Simulation summary

At the r2SCAN level, orthorhombic AgCuHgGeSe4 (Ama2, No. 40) shows a lattice parameter a of 8.646 Å, a lattice parameter b of 8.260 Å, a c-axis lattice parameter of 11.27 Å, a crystallographic density Dx of 6.278 g cm⁻³, a mean nearest-neighbour (NN) spacing of 2.444 Å and a shortest Hg–neighbor distance in the first coordination shell of 2.572 Å. At the rMS-RPBEl level, tetragonal Ti2Cu2WRu3 (P4mm, No. 99) shows a density of states N(E) averaged over approximately EF ± 0.2 eV of 0.649 states/eV per atom. At the r2SCAN level, tetragonal Zr2Pd2InBi (I-42d, No. 122) shows an atomic volume of 22.1 Å^3/atom. At the HSE06 level, LiFeC2O6 (R-3) (remark: not the ground state; doubtful: it includes the strain energy of another functional's geometry) shows a ΔHf of -1.67 eV per atom. According to rVV10, cubic RuPtNiAl (F-43m, No. 216) has an atomic volume of 14.1 Å^3/atom. At the PET-OMat-S (machine-learned potential) level, Re3Cr2 (P4/mmm) shows an elastic stiffness constant C44 of 137.6 GPa, a Poisson's ratio νH in the Hill approximation of 0.341, an isotropic aggregate VP of 5.224 km/s, a S-wave velocity of the polycrystalline material of 2.568 km/s and a Debye temperature derived from elastic moduli of 358.9 K. At the rVV10 level, orthorhombic SrPdS2O (Cmcm, No. 63) shows a density of states N(E) averaged over approximately EF ± 0.2 eV of 0.468 states/eV per atom. According to AM05, hexagonal Zn3Ge (P63/mmc, No. 194) has a density of states N(E) averaged over approximately EF ± 0.2 eV of 0.310 states/eV per atom. At the MACE-MPA-0 (machine-learned potential) level, Sc2Ir3Sn2 (R3m) (remark: without LO-TO splitting) shows a highest-frequency Γ mode without LO–TO splitting of 229 cm^-1. According to vdW-DF2, orthorhombic PtPd3Ni2Si3 (Amm2, No. 38) has a density of states N(E) averaged over approximately EF ± 0.2 eV of 0.239 states/eV per atom. According to r2SCAN, rhombohedral PbHgSSe (R-3m, No. 166) has an atomic volume of 25.0 Å^3/atom. According to r2SCAN, trigonal LaNiO6Cl (P312, No. 149) (remark: not the ground state) has a ΔHf of -0.97 eV per atom.